ordered Ge₀.₂₅Si₀.₇₅ (R3̄), Sb on the Ge site, 1 in every 8 substituted; TPSS; DOS within ~0.4 eV of EF 0.183 states/eV per atom